* the reaction CHCCCHCHC* → CCHCHC* + CHC* on Rh(211) precovered with 5.6 O per nm², 1.07 nm² cell: RPBE//rev-vdW-DF2 (remark: the layer rearranges into a higher form than its reference, and a lower one may exist; the search may have missed a lower arrangement of the layer) barrier height from the adsorbed reactant to the transition state 1.04 eV, reverse activation barrier from the separately adsorbed products 1.58 eV, transition-state destabilisation relative to the clean surface, both energies referenced to the gas (positive = less stable) 1.02 eV
* tetragonal strontium titanate (I4/mcm), Re_Ti defect, charge 0, spin 3/2, about C4h symmetry, nucleus: Re with 6 O at 1.99 Å, part of the defect and with the most spin: r2SCAN on HSE06 geometries (remark: transition-metal guests' couplings missed their lab check; some of the distortion may be the host's own; the orbital term is left out, and may be large) anisotropic ¹⁸⁷Re hyperfine constant b (A∥ = a + 2b) -0.15 MHz
* amorphous indium zinc oxide with an atomic In:Zn ratio of 1:2, O atom (bonded to 1 In and 3 Zn; 3.68 Å from the defect) at an O vacancy holding two H (charge 0; as two H on metals; the missing O was bonded to 1 In and 3 Zn; nearest metals Zn at 1.9 Å, Zn at 2.0 Å, In at 2.1 Å, Zn at 2.7 Å and Zn at 2.9 Å): HSE06 on r2SCAN geometries (remark: such values missed their lab check; a learned potential made the glass; the sign means little, as η is near 1) ¹⁷O quadrupolar coupling constant C_Q 2.93 MHz
* alpha-Al2O3 (R-3c), Re on Al's site, charge +1, spin 3/2, about C3 symmetry, nucleus: Al with 6 O at 1.85 to 1.97 Å, 3.3 Å from the atom with the most spin, mean of 3 alike: DFT-HSE06 (remark: the isotropic part lacks core polarization) principal ²⁷Al hyperfine coupling of smallest magnitude 4.66 MHz, principal ²⁷Al hyperfine coupling of second-largest magnitude 4.82 MHz, largest-magnitude principal value of the ²⁷Al hyperfine tensor 7.09 MHz
* a-SiO2 terminated by OH at an areal density of 4.1 nm⁻², band of the O-H stretch of weakly hydrogen-bonded OH bonded to Si (one mode per cell) at the reacting site before the step O-H* + O-MoCl4* → (O)2MoCl3* + HCl (earlier: MoCl5 binds at O-H and loses Cl as HCl), 1.5 nm² cell: DFT-PBEsol (remark: not checked against measurements; one small patch, and a learned potential made the glass) IR intensity per cell from the dynamic dipole normal to the surface 100 km/mol
* Si vacancy near the Si4O5N2/Si(001) interface, 2.1 Å into the Si from interface 1, at a site bonded to 4 Si: DFT-HSE06 (remark: one site in one model; one charge is only metastable; this method missed its lab check) -1/-2 CTL referenced to the VBM of amorphous Si4O5N2 3.95 eV, thermodynamic transition level (-1/-2), energy below the conduction band minimum of amorphous Si4O5N2 2.06 eV
* three-step thermal ALD process for Mo2N with a MoF6 dose, a NH3 dose and a H2 dose, in that order, on Mo/N-terminated β-Mo2N(001), doses: 10 Pa for 2 s then 100 Pa for 10 s then 100 Pa for 10 s, with 5 s purges: a mean-field microkinetic model on RPBE//rev-vdW-DF2 (worse than guessing on published processes) (remark: this model missed its lab check; the model lacks some of a nitride's states, so a lack of growth may be false; saturation is unsure, as dense layers rebuild the surface; no growth of Mo2N; that may be false, as this functional puts deposition too far uphill; a gap in growth may be false, as a full layer can jam in the model) net Mo gain per ALD cycle at a substrate temperature of 400 °C -0.0090 atoms/nm², net N gain per ALD cycle at a substrate temperature of 400 °C 0.00 atoms/nm²
* 4H-SiC (P63mc), As on Si's site next to interstitial H, on the quasi-cubic site of Si, net spin 1 μB at charge +1 and 0 μB at charge 0, in a metastable form at charge 0: HISS (remark: one charge is never the lowest (negative U)) offset ΔQ of the potential energy curve minima for charge states +1 and 0 1.40 amu^½ Å, largest single-atom relaxation between charge states +1 and 0 0.25 Å
* amorphous phase of InGaZnO4 (270 K/ps quench), In atom (with a share of the trapped electrons; neighbours O at 2.08, 2.10 and 2.23 Å; nearest metal Zn at 2.66 Å; 1.57 Å from the defect) at an O vacancy with one H 3.5 Å away (charge -1; as H on metal; the missing O was bonded to 1 In and 3 Zn; the metals nearest to the vacant site are In at 1.6 Å, In at 1.8 Å, Zn at 2.0 Å, Zn at 3.6 Å and In at 3.9 Å): r2SCAN ΔSCF (remark: not checked against measurements; a learned potential made the glass; metals trap two of the electrons, and in HSE06 such forms are almost never as stable as charge +1; includes a lasting rearrangement of the glass; without the cell's charged background, about 0.2 eV higher per unit of positive charge) In 3d XPS binding energy shift vs. the mean over In atoms in the defect-free film 0.43 eV
* oxygen interstitial close to the amorphous Al2O3/amorphous In3GaZn2O8 interface, 2.2 Å into the amorphous Al2O3 from interface 1, bonded to 1 Al + 1 In + 1 O at charge +2, bonded to 2 Al + 1 In at charge -2: TASK (remark: one site in one model; not converged with the cell's size; the same calculation in HSE06 missed its lab check) defect effective U parameter centered on charge state 0 0.90 eV
* CdF2(111) facet, reaction CdBr* + F* → Cd vacancy + CdFBr(g) at a top Cd atom (originally bonded to 7 F), 1.50 nm² cell: RPBE//r2SCAN+rVV10 (remark: not checked against measurements) energy to desorb the etch product 2.12 eV
* a-Y2O3, reaction Y-O + H2 → Y-H + H-O of one molecule with one Y-O bond, at one 2.28 Å bond picked for a low product, with the attacked Y bonded to 6 O, and the leaving O to 4 Y at angles of 89°, 100° and 134° to the bond: rev-vdW-DF2 on r2SCAN+rVV10 geometries (remark: barely checked against measurements; a learned potential made the glass; other bonds change too; probably about 0.2 eV too low, to judge by coupled cluster on molecules; the search is unsure in glasses with a metal; the attacked bond doesn't fully break) energy of the transition state with respect to the separated reactants (free molecule and glass) 0.64 eV, energy barrier relative to the most stable pre-reaction complex at the bond 0.34 eV
* hydrogen-passivated Si0.5Ge0.5(100)-2×1 surface (one H on each dimer atom), N atom (bonded to H, and to Si of the surface) of intact adsorbed NH, coverage 0.82 per nm²: PBEsol ΔSCF on r2SCAN+rVV10 geometries (remark: one random arrangement of the alloy; at best metastable, as a reacted form is lower; a bond of the surface opens) binding energy Eb of the nitrogen 1s level with respect to the vacuum level of the surface without adsorbates (calibrated to one measured line) 400.68 eV
* amorphous In-Ga-Zn oxide (In:Ga:Zn = 3:2:1), In atom (bonded to 5 O; 3.52 Å from the defect) at interstitial H (charge +1; as a hydroxyl; nearest metals In at 2.5 Å, In at 2.5 Å, In at 2.6 Å, In at 3.1 Å and Ga at 3.3 Å): DFT-r2SCAN (remark: not checked against measurements; a learned potential made the glass; without the cell's charged background, about 0.2 eV higher per unit of positive charge; with the core hole its sign may differ) initial-state In 1s core-level shift (CLS) from the mean In binding energy in the defect-free film 0.46 eV, In 1s binding energy shift without final-state effects, relative to the same atom in the absence of the defect 0.01 eV
* single N2 molecule in an interstitial position in amorphous 1:1 Ga-Zn oxide, charge 0, as an N2 molecule, with N bonded to Zn at 2.33 Å, and N bonded to no metal: DFT-r2SCAN (remark: a learned potential made the glass) N–N bond length 1.095 Å, highest harmonic vibrational frequency of the defect atoms (host fixed) 2368 cm⁻¹, avg. Bader charge per atom of that N -0.05 e
* BN in the cubic F-43m structure with 3.12% of the N atoms replaced by Si (2.7×10²¹ cm⁻³), periodic array of neutral dopants, at the undoped r2SCAN lattice, site symmetry 3m, no spin-orbit coupling: HSE06 on r2SCAN geometries (remark: not checked against measurements; another form is close in energy, and other methods may prefer it) total moment μ_tot per dopant 1 Bohr magnetons, spin magnetic moment at the Si site 0.21 Bohr magnetons, contribution of Si's neighbours to the magnetic moment 0.29 Bohr magnetons